Computed values

Q: What does r2SCANh give for AcPSe3 [P21/m] (remark: without LO-TO splitting)?
A: The highest-frequency Γ mode without LO–TO splitting is 385 1/cm.

Task: estimate the r2SCAN meta-GGA result for Ni14O15 [C2/m].
Answer: largest atomic magnetic moment 1.59 Bohr magnetons, net magnetization 0.00 T, unsigned degree of spin polarisation at EF 0.00 % and magnetic energy difference ΔE = E_other − EFM (lowest-energy other order) -105 meV per magnetic atom

Task: estimate the Boltzmann equation in r2SCAN+U result for MgFeV2O7 [Cc] (temperature: 300).
Answer: mean relative phonon linewidth at 300 K (BTE, r2SCAN+U) 3.38 % and κC/(κP + κC) at T = 300 K (r2SCAN+U phonon BTE) 24.19 %

Q: What does r2SCAN meta-GGA give for V2Fe3Ge3 [P-31m]?
A: The formation energy is -0.09 eV per atom.